formula & symmetry & functional & result \\
\hline
C$_{28}$H$_{22}$N$_{4}$O$_{2}$ & P$\bar{1}$, triclinic & r2SCAN+rVV10 & ⟨V$_{Bader}$⟩(C) 10.5 Å³; ⟨V$_{Bader}$⟩(H) 6.1 Å³; ⟨V$_{Bader}$⟩(O) 17.4 Å³; ⟨V$_{Bader}$⟩(N) 13.7 Å³ \\
Cs$_{2}$PdCl$_{6}$ & Fm$\bar{3}$m, cubic & r2SCAN+rVV10 & cesium 5p occupation number per atom 6.0; normalized first moment of the occupied Cs 5p projected density of states about the VBM -5.54 eV; palladium 4d occupation number per atom 8.2; normalized first moment of the occupied Pd 4d projected density of states about the VBM -3.28 eV; chlorine 3p occupation number per atom 5.4; normalized first moment of the occupied Cl 3p projected density of states about the VBM -1.25 eV \\
Fr₂NaBiI₆ & #225 & r2SCAN+rVV10 & main component V$_{zz}$ of the EFG tensor at Fr 0.00 ×10²¹ V/m²; main component V$_{zz}$ of the EFG tensor at Na 0.00 ×10²¹ V/m²; main component V$_{zz}$ of the EFG tensor at Bi 0.00 ×10²¹ V/m²; main component V$_{zz}$ of the EFG tensor at I 35.8 ×10²¹ V/m²; (V$_{xx}$ − V$_{yy}$)/V$_{zz}$ at the I site 0.00; I NQCC (absolute value) 595 MHz \\
Fe$_{3}$PtAs$_{8}$ & P2/m, monoclinic & r2SCAN meta-GGA & magnetic moment per atom 0.0 Bohr magnetons per atom \\
K3AgNp2O9 & P-3m1 & r2SCAN meta-GGA & r2SCAN-calculated gap in the absence of spin-orbit effects 0.38 eV \\
Gd$_{3}$Si$_{2}$O$_{8}$Br & Ima2, orthorhombic & r2SCAN meta-GGA & energy above the convex hull 0.0 meV atom⁻¹; cohesive energy per atom 6.63 eV/atom; ρ 6.16 g/cm³ \\
CrMn$_{2}$Pt$_{9}$ & P4/mmm, tetragonal & r2SCAN meta-GGA & volume per atom 15 A^3/atom \\
K3NpSn2S6 & C2/m & r2SCAN+rVV10 & formation energy per atom -1.3 eV/atom \\
Y8PtTe4S3 & R-3m & r2SCAN+rVV10 & interband imaginary permittivity ε″ at 0.5 eV 35; interband imaginary permittivity ε″ at 0.75 eV 28; interband imaginary permittivity ε″ at 1 eV 18; interband imaginary permittivity ε″ at 1.25 eV 14; interband imaginary permittivity ε″ at 1.5 eV 11; interband imaginary permittivity ε″ at 2 eV 7.7 \\
RbCu$_{2}$Br$_{2}$Cl & Cmcm, orthorhombic & r2SCAN+rVV10 & main component V$_{zz}$ of the EFG tensor at Rb 2.75 ×10²¹ V/m²; (V$_{xx}$ − V$_{yy}$)/V$_{zz}$ at the Rb site 0.05; Rb NQCC (absolute value) 8.89 MHz; highest NQR transition frequency for Rb 4.45 MHz; main component V$_{zz}$ of the EFG tensor at Cu 2.87 ×10²¹ V/m²; (V$_{xx}$ − V$_{yy}$)/V$_{zz}$ at the Cu site 0.80 \\
K3NaTl2Br6 & C2/m & r2SCAN+rVV10 & calculated minimum vertical gap between the valence and conduction bands 3.91 eV; calculated E$_{g}$ (with SOC) 3.64 eV \\
C12H12N2O5 & P-1 & r2SCAN+rVV10 shifted to the HSE06 gap & 589 nm refractive index along an indicatrix axis inclined at 45° to b 1.51; RI at 589 nm (vibration direction 37° from a) 1.92; principal refractive index at 589 nm (axis inclined 19° to c) 2.08 \\